First-principles data

At the MS0 level, Ag2SiTe3 (Cc) shows a mh* (harmonic average over directions) of 0.182 m_e.